Stillinger-Weber (force field) predicts that Hg₂Zn₃STe₄ (R3m) has a G_Hill of 17.34 GPa, an E_VRH of 46.83 GPa, a C11 of 71.13 GPa, a C12 of 39.75 GPa, a C13 of 40.17 GPa and a C33 of 89.42 GPa.

SevenNet-l3i5 (machine-learned potential) gives LaAu₄ZnIn (I-4m2) a G_Hill of 14.68 GPa, an E_VRH of 41.88 GPa, a C11 of 117.5 GPa, a C12 of 87.84 GPa, a C13 of 75.87 GPa and a C33 of 145.6 GPa.

PET-OMAD-S (machine-learned potential) predicts that GaAl₄P₅ (I-4m2) has a G_Hill of 43.16 GPa, an E_VRH of 110.2 GPa, a C11 of 148.4 GPa, a C12 of 34.84 GPa, a C13 of 62.58 GPa and a C33 of 120.8 GPa.

PET-OMAD-S (machine-learned potential) predicts that Ta4AlGe (I422) has a G_Hill of 91.89 GPa, an E_VRH of 236.4 GPa, a C11 of 271.4 GPa, a C12 of 158.5 GPa, a C13 of 128.2 GPa and a C33 of 287.6 GPa.

PET-OMAD-S (machine-learned potential) predicts that HfTaZnGa (I-4m2) has a G_Hill of 62.87 GPa, an E_VRH of 164.2 GPa, a C11 of 187.2 GPa, a C12 of 127.1 GPa, a C13 of 110.3 GPa and a C33 of 202.0 GPa.

DFT (PBEsol) predicts that Na2ZnGeSe4 (Pc) has a G_Hill of 10.83 GPa, an E_VRH of 27.69 GPa, a highest Gamma-point phonon wavenumber of the calculated cell of 290.5 cm^-1, a ν_H of 0.278, an isotropic aggregate V_P of 2.927 km s⁻¹ and a speed of sound (shear waves, polycrystal) of 1.622 km s⁻¹.

MACE-MPA-0 (machine-learned potential) predicts that YHfIrZn (F-43m) has a G_Hill of 20.71 GPa, an E_VRH of 58.71 GPa, a C11 of 155.8 GPa, a C12 of 99.74 GPa, a C44 of 16.88 GPa and a ν_H of 0.417.

SevenNet-0+D3(BJ) (machine-learned potential) predicts that BaMgB₂O₅ (C2) has a G_Hill of 24.38 GPa, an E_VRH of 63.63 GPa, a ν_H of 0.305, an isotropic aggregate V_P of 4.862 km s⁻¹, a speed of sound (shear waves, polycrystal) of 2.575 km s⁻¹ and a Debye temperature derived from elastic moduli of 362.4 K.

vdW-DF3-opt2 predicts that MgCdHg2Te4 (P-42m) has a G_Hill of 11.99 GPa, an E_VRH of 32.51 GPa, a C11 of 47.35 GPa, a C12 of 33.12 GPa and a C13 of 32.78 GPa.

HISS gives Fe4HfSi3 (P4/mmm) a G_Hill of 175.4 GPa, an E_VRH of 435.2 GPa, a C11 of 510.3 GPa, a C12 of 173.9 GPa, a C13 of 150.2 GPa and a C33 of 545.0 GPa.

PET-OMat-S (machine-learned potential) predicts that Fe₆InPb₅ (Imm2) has a G_Hill of 27.38 GPa, an E_VRH of 71.91 GPa, a highest Gamma-point phonon wavenumber of the calculated cell of 204.3 cm^-1, a ΔE_mix vs. P6/mmm FeIn and P6/mmm FePb of -13.16 meV per atom, a ν_H of 0.313 and an isotropic aggregate V_P of 3.112 km s⁻¹.

PET-OMAD-S (machine-learned potential) predicts that Y3SnSb4 (Pm-3m) has a G_Hill of 24.87 GPa, an E_VRH of 65.17 GPa, a highest Gamma-point phonon wavenumber of the calculated cell of 165.2 cm^-1, a ν_H of 0.310, an isotropic aggregate V_P of 3.811 km s⁻¹ and a speed of sound (shear waves, polycrystal) of 1.999 km s⁻¹.

PET-OMat-S (machine-learned potential) gives Cs2PuBr5Cl (Cm) a G_Hill of 2.64 GPa, an E_VRH of 7.05 GPa, a highest Gamma-point phonon wavenumber of the calculated cell of 253.9 cm^-1, a ΔE_mix vs. P-3m1 Cs₂PuCl₆ and P-3m1 Cs₂PuBr₆ of 1.187 meV per atom, a ν_H of 0.334 and an isotropic aggregate V_P of 1.563 km s⁻¹.

SevenNet-0 (machine-learned potential) predicts that KNaCa2F2Br4 (Amm2) has a G_Hill of 8.80 GPa, an E_VRH of 23.16 GPa, a ν_H of 0.317, an isotropic aggregate V_P of 3.352 km s⁻¹, a speed of sound (shear waves, polycrystal) of 1.737 km s⁻¹ and a Debye temperature derived from elastic moduli of 189.6 K.

PET-OMat-S (machine-learned potential) gives Zr₄CN₃ (Pmmm) a G_Hill of 143.8 GPa, an E_VRH of 357.8 GPa, a ν_H of 0.244, an isotropic aggregate V_P of 7.773 km s⁻¹, a speed of sound (shear waves, polycrystal) of 4.524 km s⁻¹ and a Debye temperature derived from elastic moduli of 646.0 K.

MACE-MPA-0 (machine-learned potential) gives La₃Zn₂Sn₂ (Immm) a G_Hill of 24.14 GPa, an E_VRH of 62.54 GPa, a ν_H of 0.296, an isotropic aggregate V_P of 3.590 km s⁻¹, a speed of sound (shear waves, polycrystal) of 1.934 km s⁻¹ and a Debye temperature derived from elastic moduli of 209.6 K.

PET-OMat-S (machine-learned potential) gives SrCuIn (C2/m) a G_Hill of 17.67 GPa, an E_VRH of 46.02 GPa, a ν_H of 0.302, an isotropic aggregate V_P of 3.344 km s⁻¹, a speed of sound (shear waves, polycrystal) of 1.781 km s⁻¹ and a Debye temperature derived from elastic moduli of 198.9 K.

rVV10 predicts that In₃GaTeSe₂S (Cm) has a G_Hill of 12.87 GPa, an E_VRH of 33.13 GPa, a highest Gamma-point phonon wavenumber of the calculated cell of 252.1 cm^-1, a ΔE_mix vs. Cm In₄TeSe₂S and Cm Ga₄TeSe₂S of 27.47 meV per atom and a ν_H of 0.287.

DFT-LDA gives RbZnAs (P-6m2) a G_Hill of 28.28 GPa, an E_VRH of 69.59 GPa, a C11 of 103.5 GPa, a C12 of 32.53 GPa and a C13 of 15.78 GPa.

PET-OMAD-S (machine-learned potential) gives CsLuO2 (P63/mmc) a G_Hill of 59.79 GPa, an E_VRH of 151.7 GPa, a C11 of 169.9 GPa, a C12 of 84.05 GPa, a C13 of 53.53 GPa and a C33 of 271.6 GPa.

DFT (PBEsol) gives CsNbOBrCl3 (P1) a G_Hill of 6.44 GPa, an E_VRH of 15.38 GPa, a ν_H of 0.195, an isotropic aggregate V_P of 2.185 km s⁻¹ and a speed of sound (shear waves, polycrystal) of 1.346 km s⁻¹.

MACE-MPA-0 (machine-learned potential) gives MgCd₃Hg₂Te₆ (P3m1) a G_Hill of 12.21 GPa, an E_VRH of 32.63 GPa, a C11 of 51.54 GPa, a C12 of 28.52 GPa, a C13 of 20.36 GPa and a C33 of 57.36 GPa.

PET-OMAD-S (machine-learned potential) predicts that Ru₂IrCuAl₂ (F222) has a G_Hill of 64.81 GPa, an E_VRH of 176.0 GPa, a ν_H of 0.358, an isotropic aggregate V_P of 5.392 km s⁻¹, a speed of sound (shear waves, polycrystal) of 2.535 km s⁻¹ and a Debye temperature derived from elastic moduli of 352.1 K.

MACE-MPA-0 (machine-learned potential) predicts that Cu₂ZnAl₂Se₅ (Cm) has a G_Hill of 25.91 GPa, an E_VRH of 68.23 GPa, a ν_H of 0.317, an isotropic aggregate V_P of 4.521 km s⁻¹, a speed of sound (shear waves, polycrystal) of 2.342 km s⁻¹ and a Debye temperature derived from elastic moduli of 276.3 K.